initially bare TiN(100), then modified (N replaced by 3 F: 1.4 per nm²), recoil ejection of TiF from the surface, kick along the outward normal to the group TiF as a whole, which has 4 Ti-N and 1 Ti-F bonds to the surface and whose Ti lies 1.79 Å below the highest atom, 0.71 nm² cell at 0 K; DFT-r2SCAN; mean titanium-nitrogen bond length to the surface before the kick: 2.11 Å; length of the Ti-F bond anchoring it to the surface prior to recoil: 2.30 Å; Ti-F bond length within the group before the kick: 1.83 Å; pre-recoil total Bader charge of the fragment: 1.27 e; pre-recoil Bader charge QB of the Ti that receives the kick: 1.96 e; mean Bader charge ⟨q_F⟩ of its bonding partners before the recoil: -0.86 e